First-principles data

| Formula | Space group | Functional | E_form [eV per atom] |
|---|---|---|---|
| Lu2NiGa | P4/mmm | GGA-PBEsol | -0.53 |